DFT results

PBEsol ΔSCF on r2SCAN+rVV10 geometries gives a surface Co atom (bonded to 9 Co, and to C of the adsorbate; 0.1 Å above the adsorbate-free surface's top heavy atom; one of 3 alike) beside reacted CF2 (split into CF (on Co) and F (on Co)) on bare Co(0001) (coverage 1.19 per nm²) (remark: its lab check passed, but had no case like this; other products may be lower; about the mean of a spin-split line) a core-level Co 2p3/2 binding-energy shift (relative to the substrate's own line) of -0.05 eV.